Computed values

- rock-salt InSe [Fm-3m]: MACE-MPA-0 (machine-learned potential) volume 26 Å³ per atom
- tistarite (Ti2O3), gold-on-titanium substitution, 3.57% Au doping: GGA-PBEsol (remark: doubtful: the average over energy may be far from the value at the Fermi level itself, and can even change the other way) density of states within about 0.4 eV of the Fermi level 0.516 states/eV per atom
- WMo5Ir4Pt2 [Pmm2]: r²SCAN lattice constant a 2.750 Å, lattice constant b 4.451 Å, lattice constant c 14.59 Å
- Ba2ZnBi2 [Cmc21], (100) face, 4.9 Å thick film: GGA-PBEsol ionization energy 2.8 eV
- CuInGa3 [P21/m], (010) surface, 5.8 Å film: BEEF-vdW density of states within about 0.2 eV of the Fermi level 0.399 states/eV per atom
- Hf2TaNbGe2 [Immm], (001) face, 22.0 Å thick film: r2SCAN+SOC density of states within about 0.2 eV of the Fermi level 0.513 states/eV per atom
- InBr2 [Pnna], (001) face, 10.3 Å thick film: MS1 ionization energy 6.8 eV
- Ti4Ni7Ge6 [Im-3m], manganese-on-nickel substitution (6-fold site), substituted fraction x = 1/14: r²SCAN substitution energy 0.3 eV
- VNi [P4/mmm], (110) surface, 5.3 Å film: DFT-LDA (remark: doubtful: it includes the strain energy of another functional's geometry) surface energy 3.1 J/m²
- Na2BaMgP2O8 [P-3], antimony-on-phosphorus substitution, 25% Sb doping: HSE theoretical widest gap near the Fermi level 5.084 eV, theoretical gap between filled and empty levels 5.084 eV
- Ta3W2Mo3 [Immm], (100) face, 8.0 Å thick film: PET-OMat-S (machine-learned potential) surface energy 3.4 J/m²
- CdFe2O4 [I41/amd]: BLYP largest spin moment on one atom 3.830 μB